Fe4CoB3(001) in I4/mcm
functional: PBEsol
work function: 5.14 eV

MnFe3(221) in Pm-3m
functional: r2SCAN
work function: 4.37 eV